DFT results

CeAg2RbCl8 (P-1) by DFT-HSE06 → theoretical band gap 0.43 eV
In$_2$Hf$_5$ (C2/m, no. 12) by DFT-r2SCAN → field gradient Vzz (In) 9.45 ×10²¹ V/m², field gradient's asymmetry (In) 0.97, quadrupole coupling size (In) 176 MHz, highest NQR line (In) 27.1 MHz
Y3MgAl8 (R3m) by DFT-r2SCAN → nearest neighbours (Al–Al) 2.74 Å, nearest neighbours (Y–Al) 3.19 Å, nearest neighbours (Mg–Al) 3.21 Å
PtSi (I4/mcm, no. 140) by DFT-r2SCAN → nearest neighbours (Pt–Si) 2.42 Å
PtRhMn$_6$ (P4/mmm, no. 123) by DFT-r2SCAN → resistivity times mean free path along worst axis 24.7 ×10⁻¹⁶ Ω m², spin polarisation of current -36 %
Dy(OH)2Br (P21/m) by r2SCAN+rVV10 shifted to the HSE06 gap → refractive index at long wavelengths 1.89, electronic permittivity 3.59, refractive index at 589 nm 1.92, birefringence at long wavelengths 0.083, birefringence at 589 nm 0.087, Abbe number 43
TaNiRh (P63/mmc) by DFT-r2SCAN → elastic constant (C11) 412 GPa, elastic constant (C12) 254 GPa, elastic constant (C13) 131 GPa, elastic constant (C33) 494 GPa, elastic constant (C44) 68.5 GPa
La6Mg5Zn (Cmmm) by DFT-r2SCAN → interband ε2 (0.5 eV) 38, interband ε2 (0.75 eV) 29, interband ε2 (1 eV) 33, interband ε2 (1.25 eV) 35, interband ε2 (1.5 eV) 29, interband ε2 (2 eV) 18